First-principles data

Q: What does r2SCAN meta-GGA give for TaCuGe2 (P4/nmm)?
A: The formation energy from the elements is -0.2 eV per atom.

Q: What does r2SCAN+rVV10 give for the (010) ZrSnF6 surface (P2/c, No. 13)?
A: The E_surf is 0.2 J m-2.

Task: estimate the r2SCAN meta-GGA result for Ba4Sr2B36NH (Cm) (no spin).
Answer: volume per atom 11 A^3/atom

Task: estimate the r2SCAN meta-GGA result for AlZr4N3 (P63/mmc).
Answer: volume per atom 14 A^3/atom

Task: estimate the r2SCANh result for LaY7V8O32 (I-4, No. 82).
Answer: calculated bandgap 4.2 eV

Q: What does r2SCAN meta-GGA give for LaIrCu (Pnma, No. 62)?
A: The volume per atom is 20 A^3/atom.

Task: estimate the HSE06 hybrid DFT result for Cu2GaBSe4 (I-4, No. 82).
Answer: calculated minimum direct band gap 2.11 eV and calculated electronic band gap Eg with SOC included 2.04 eV

Task: estimate the r2SCAN meta-GGA result for Zr3Ge (P4_2/n, No. 86).
Answer: net magnetization 0.0 μB per atom

Q: What does r2SCAN+rVV10 give for the (010) CsErCdTe3 surface (Cmcm, No. 63) (remark: 4f levels left out)?
A: The χ (semilocal DFT) is 1.05 eV and the ionization energy (IE) calculated with a semilocal XC functional is 2.76 eV.

Q: What does r2SCAN+rVV10 give for the (110) surface of Hg2CdZnS4 (I-42m)?
A: The E_surf is 0.5 J m-2.

Q: What does r2SCAN+D4 give for the (0001) alpha-Bi2Te3 surface?
A: The E_surf is 0.1 J m-2.

Task: estimate the DFT (PBEsol) result for the (102) Nb4CoSi surface (P4/mcc, No. 124) (no spin).
Answer: E_surf 2.8 J m-2

Task: estimate the r2SCAN, for its lowest face result for Ni5O6 (C2/m, No. 12).
Answer: specific surface energy 0.93 J m-2 and surface ionization energy 5.28 eV

Task: estimate the r2SCANh result for Sr15Ge17O48 (I4mm, No. 107) (no spin).
Answer: crystal density 6.33 g cm⁻³

Task: estimate the r2SCAN meta-GGA result for Tm4Ru3Zn (Im-3m, No. 229).
Answer: crystal density 11.38 g cm⁻³, energy relative to competing phases 33 meV atom⁻¹ and electronic density of states at the Fermi level N(EF) 0.56 per eV per atom

Q: What does r2SCAN meta-GGA give for Hf10Ga3Sb3 (Fmm2)?
A: The volume per atom is 20 A^3/atom.

Q: What does r2SCANh give for Zn8HfSn15O40 (Cm, No. 8)?
A: The calculated bandgap is 2.8 eV.

Q: What does r2SCAN+rVV10 give for YZrRu2 (P4/mmm, No. 123)?
A: The net magnetization is 0.0 μB per atom.

Q: What does r2SCAN meta-GGA give for Ti2PtSi2 (C2/m)?
A: The net magnetization is 0.0 μB per atom.

Q: What does a learned potential, quasi-harmonic to first order, on a structure that the potential relaxed and DFT didn't give for rock-salt ZrN (Fm-3m)?
A: The direction-averaged linear CTE at room temperature (MLIP) is 6.1 ppm/°C, the mean linear thermal expansion coefficient from 300 to 1000 K predicted by a machine-learning potential is 7.2 ppm/°C, the Grüneisen γ (300 K, ML potential) is 1.80, the αV KT (300 K, ML potential) is 4.90 MPa/K, the a-axis CTE at room temperature (MLIP) is 6.1 ppm/°C and the linear thermal expansion coefficient along the b axis at room temperature from a machine-learned potential is 6.1 ppm/°C.
Experiment gives it a linear thermal expansion coefficient of 7.24 10⁻⁶/K (293 to 1373 K, 4.4% porosity).

Q: What does r2SCAN meta-GGA give for epsilon-Fe (no spin)?
A: The crystal density is 9.40 g cm⁻³, the energy of cohesion is 4.01 eV per atom and the electronic density of states at the Fermi level N(EF) is 1.136 per eV per atom.
When Fe (Im-3m) is measured, the cohesive energy is 406 kJ/mol, or 4.21 eV per atom (heat of atomization). When Fe (bcc, Im-3m) is measured, the density is 7.874 g/cm³ (293 K).

Task: estimate the the study of adsorption in HSE06+D4 (starting from r2SCAN+rVV10's structures) result for the (110) Cu2HgSnTe3Se surface (Cm, No. 8).
Answer: adsorption energy of oxygen from HSE06 with the D4 dispersion correction 1.59 eV, adsorption energy of sulfur from HSE06 with the D4 dispersion correction -0.14 eV and E_ads(O) − E_ads(S) (HSE06+D4) 1.731 eV

Task: estimate the HSE06 hybrid DFT result for ordered Zr0.875Ti0.125V2O7 (R-3, No. 148).
Answer: calculated electronic band gap Eg with SOC included 3.93 eV

Task: estimate the r2SCAN meta-GGA result for K16Na16SnO3(TeO3)15 (P3, No. 143).
Answer: formation energy from the elements -1.6 eV per atom